At the PBEsol ΔSCF on r2SCAN+rVV10 geometries level, a surface W atom (bonded to 10 W, and to C and In of the adsorbate; level with the adsorbate-free surface's top heavy atom) beside the adsorbed product of the step InMe3 → InMe2* + Me* on bare W(110) surface (coverage 0.88 per nm²) (remark: its lab check passed, but had no case like this; the product may have lower forms) shows a W 4f7/2 BE (vs. EF, one-point calibration to experiment) of 31.26 eV and a tungsten 4f7/2 core-electron binding energy shift (ΔCEBE) from the same level in the substrate of -0.13 eV.